Crystal & Space group & Functional & Remark & Result \\
\hline
Zr$_{7}$C$_{2}$ & R3m, #160 & r²SCAN & - & energy above competing phases 23 meV/atom; states at Fermi level 0.46 per eV per atom \\
Dy$_{2}$Mn$_{3}$Co$_{7}$ & P$\bar{6}$m2, #187 & r²SCAN & 4f moments left out & net magnetic moment 1.72 μB per atom \\
FeSn2 & I4/mcm & r²SCAN+DMFT at 600 K with a fixed double counting & - & magnetic ions' share of the states at the poorer edge of the gap by DMFT, taken as 0 if there is no gap or a wide band sets it 0.00 % \\
Co2B6O9F3(NO3) & P1 & r²SCAN+U+rVV10 & the magnetic order is undecided & largest atomic moment 2.64 μB; magnetisation 0.29 T; lead of parallel spins over the best other order 0.0 meV per magnetic atom \\